rev-vdW-DF2 predicts that the reaction ZrF4* + AlI3* → AlFI3* + ZrF3* on Al-terminated D023-ZrAl3(110) (remark: close to its periodic image, so may depend on the cell's size; further bonds break past the saddle) has a Zr-F distance in the transition state (breaking bond) of 2.89 Å, a F-Al distance in the transition state (forming bond) of 1.98 Å, a magnitude of the transition state's imaginary frequency (rigid slab) of 44 cm-1, a net Bader charge on the adsorbate in the transition state of -2.29 e and a zero-point correction to the forward barrier of -0.03 eV. optB86b-vdW on r²SCAN geometries gives Cr diffusing interstitially in Mo2C [Pbcn] (axes a < c < b) (remark: not checked against measurements) a migration barrier (along [001]) of 0.93 eV, a migration barrier (in all three dimensions) of 1.35 eV and a solution energy at the highest saddle (against bulk Cr) of 4.98 eV. HSE06 predicts that the Al_C defect in 4H-SiC [P63mc] (at a cubic (k) C lattice site, total spin moment 1 μB in the +4 charge state and 2 μB in the +3 charge state) (remark: it has rearranged away from the named sites; the spin is unsure; such values missed their lab check) has a relaxation energy (charge +4, from the geometry of charge +3) of 0.82 eV and a relaxation energy (charge +3, from the geometry of charge +4) of 1.06 eV. PBEsol predicts that an interstitial O atom at the Σ11 (113)[1-10] symmetric tilt boundary of fluorite-structured CoSi2 (one solute per 0.94 nm² of boundary area) (remark: not checked against measurements; it's nearly two separate defects in one place) has a segregation energy from an interstitial site in bulk CoSi2 (negative if bound) (most stable site) of -1.34 eV.